ScAuIn in #189 by r²SCAN -> average energy of a set of vacancies 1.07 eV
(111)-oriented W24Mo7Sb surface in #225 by r²SCAN -> γ_surf 3.15 J/m²